Computed values

Q: What does r2SCAN+rVV10 give for BaAg₂SiTe₃Se (No. 8)?
A: The distance to the next valence band is 1.24 eV.

Q: What does r2SCAN+U give for GaCr2O6 (P42/mnm)?
A: The absorption of a small sphere in water (400 to 700 nm) is 10 μm²/μm³ and the absorption of a small sphere in water (700 to 1350 nm) is 16 μm²/μm³.

Task: estimate the r2SCAN meta-GGA result for Y4PS3 (Pm-3m).
Answer: colour CIELAB (L*) 68, colour CIELAB (a*) 33, colour CIELAB (b*) 51 and colour CIELAB (C*) 60

Q: What does r2SCAN+rVV10 give for C10H9NO4 (P-1)?
A: The mean electron mass is 11.00 m_e.

Q: What does r2SCAN meta-GGA give for Ac₄Rh₃ (No. 12)?
A: The absorption of a small sphere in water (400 to 700 nm) is 13 μm²/μm³ and the absorption of a small sphere in water (700 to 1350 nm) is 5.7 μm²/μm³.

Q: What does r2SCAN meta-GGA give for NiPd₂ (No. 12)?
A: The nearest neighbours (Ni–Pd) is 2.56 Å.

Q: What does r2SCAN+U shifted to the HSE06 gap give for Cs3U2O7 (Cmcm)?
A: The onset of direct absorption at 1 per μm is 4.24 eV, the calculated onset above band gap is 1.28 eV, the onset of direct absorption at 10 per μm is 4.44 eV, the direct absorption at 589 nm is 0.00 per μm and the efficiency of an ideal solar cell 0.5 μm thick by direct absorption is 0.3 %.

Task: estimate the r2SCAN meta-GGA result for La3Pd2In9 (Immm) (remark: metallic, and in good metals electrons carry most of the heat).
Answer: bulk over shear modulus 1.97, longitudinal sound speed 3.72 km/s, transverse sound speed 2.05 km/s, mean sound speed 2.28 km/s, Debye temperature 233 K and minimum lattice thermal conductivity 0.51 W/(m K)